DFT results

According to vdW-DF-cx, TlNbO₃ (thallium niobate) (P4mm) has a net magnetization of 0.00 μ_B/atom.